When Ge$_2$SO$_3$ (No. 8) is calculated with rVV10, the Voigt–Reuss–Hill shear modulus is 28.85 GPa, the Young's modulus (Voigt–Reuss–Hill average) is 73.80 GPa, the largest normal-mode wavenumber at the simulation cell's Brillouin-zone center is 570.5 cm⁻¹, the mixing enthalpy with respect to P63mc GeS$_2$ and P63mc GeO$_2$ is 107.3 meV per atom and the ν$_{VRH}$ is 0.279.